Computed values

TlCu₄S₃ (space group P4/mmm, #123), r2SCAN structure by DFT-HSE06 => Fermi velocity averaged over the Fermi surface 3.80 ×10⁵ m/s
Pd₅TlSe (space group P4/mmm, #123), r2SCAN structure by r²SCAN + Boltzmann transport with a constant mean free path (remark: not checked against measurements) => transverse Lorentz-force magnetoresistance Δρ/ρ (mean over three axes, B × MFP = 100 T nm) 1.2 %, transverse Lorentz-force magnetoresistance Δρ/ρ (mean over three axes, B × MFP = 1000 T nm) 37 %, relative resistivity change from orbital motion in a longitudinal magnetic field, averaged over three axes at Bℓ = 100 T nm 0.71 %, relative resistivity change from orbital motion in a longitudinal magnetic field, averaged over three axes at Bℓ = 1000 T nm 19 %
Al(CH₃)₂Cl(ads) → Al(CH₃)₂(ads) + Cl(ads) on the Mo(111) surface by rev-vdW-DF2 (remark: this method puts whole depositions too far uphill) => ΔE_rxn (species adsorbed separately) -0.08 eV
aqueous conversion of [Ce(C2O4)2(H2O)4]⁻ (dodecahedral, doublet, ligand bound by 4 carboxyl O) to [Ce(C2O4)2(H2O)2]⁻ (trigonal prismatic, doublet, ligand bound by 4 carboxyl O), balanced by liquid water; ligand, in any protonation state: oxalate by LC-ωPBE-D3(BJ)/SMD//B3LYP-D4 with no outer waters (remark: not checked against measurements) => standard Gibbs free energy change at 25 °C -1.2 kJ mol⁻¹
ClO₃ → ClO₂ + O (gas phase) by r²SCAN-D4//ωB97X-D3(BJ) (remark: not checked against measurements) => energy required to break the bond at T = 0 K 1.85 eV
wurtzite ZnO alloyed with Li and Al at 8.33% and 8.33% of the cation sites, respectively, stress-free, one quasi-random Zn40Li4Al4O48 cell by DFT-r2SCAN (remark: not checked against measurements) => electromechanical coupling factor kt² 7.7 %
TaI₄ adsorbed on the Al-terminated Al₃Ta(110) surface by rev-vdW-DF2 => ΔZPVE on adsorption 0.01 eV, net Bader charge of the adsorbate -1.59 e, ΔΦ upon adsorption (1 adsorbate per 1.4 nm²) 0.44 eV, ω_max of the adsorbate (harmonic) 142 cm^-1
gaseous MoClBr4⁺, singlet, cation of: tetrabromochloromolybdenum by ωB97X-D3(BJ) (remark: a ground state's spin is unsure) => maximum Br-Mo-Cl angle 158 degrees